| compound | symmetry | case | theory | remark | result |
|---|---|---|---|---|---|
| inverse spinel SnZn2O4 | P4122, #91 | Cl_{O}, on the 8d site with 3 Zn + 1 Sn neighbours at a mean 2.04 Å | r2SCAN with HSE06 band edges | a further charge may be stable; this method missed its lab check | highest stable charge 1 e; lowest stable charge 0.00 e |
| Nb2 cluster adsorbed on monolayer MoS2 | - | lowest form found, unreacted with the surface | rev-vdW-DF2 | the same calculation in r2SCAN+rVV10 missed its lab check; the program warned about an electronic state | binding energy per atom against free atoms (positive if bound) 4.19 eV |
| wurtzite AlN | P63mc, #186 | Sc_{Al}, charge 0, atom: N with 4 Al at 1.91 to 1.93 Å, 3.0 Å from the defect | r2SCAN | - | Bader charge of N (ground state) -2.40 e; change in the Bader charge of N (from the perfect crystal) 0.00 e |
| Cu | Fm-3m, #225 | substitutional Si-S pair (both on Cu sites), 108-site supercell, 5.24 Å apart, on lattice sites 5.05 Å apart, sharing 1 host neighbour | r2SCAN | this method missed its lab check on indium's pairs in Cu and Ag | binding energy (positive if they attract) -0.021 eV |
| (Mg, Ti)-codoped w-Al0.75Sc0.25N with Mg on 8.33% and Ti on 8.33% of cation sites | - | stress-free, one quasi-random Al28Sc12Ti4Mg4N48 cell | r2SCAN+rVV10 | - | mean Born effective charge of Mg (perpendicular to c) 1.89 e; mean Born effective charge of Mg (along c) 2.06 e; mean Born effective charge of N (perpendicular to c) -2.75 e; mean Born effective charge of N (along c) -2.95 e |
| dissociation of adsorbed CH2CHCHCH2 into adsorbed CH2CHCCH2 and H on Mo(110) | - | - | rev-vdW-DF2 | - | C-H distance in the transition state (breaking bond) 1.64 Å; magnitude of the transition state's imaginary frequency (rigid slab) 910 cm-1; net Bader charge on the adsorbate in the transition state -1.38 e; zero-point correction to the forward barrier -0.13 eV |
| diamond cubic Si | Fd-3m, #227 | Co_{Si}, charge +1, no free-carrier scattering, 1e20 defects/cm³ | r2SCAN + T-matrix and Boltzmann transport | this method missed its lab check on dopants that give free carriers | lattice thermal conductivity at 300 K (free paths limited by boundaries to 20 nm) 13.1 W/(m K); lattice thermal conductivity at 300 K (free paths limited by boundaries to 100 nm) 25.8 W/(m K); lattice thermal conductivity at 300 K (free paths limited by boundaries to 1000 nm) 44.6 W/(m K) |
| wurtzite GaN with Ca on 33.3% of the cation sites and Nb on 16.7% of the cation sites | - | stress-free, one quasi-random Ga24Ca16Nb8N48 cell, single domain | r2SCAN+rVV10 | functionals disagree widely | clamped-ion piezoelectric constant e33 -0.67 C/m²; internal-strain part of the piezoelectric constant e33 1.91 C/m² |